| Crystal | Symmetry | Case | Functional | Calculated band gap [eV] |
|---|---|---|---|---|
| Au6In3Sb2 | P21/c | (001) surface, 4.9 Å film | HSE | 0.00 |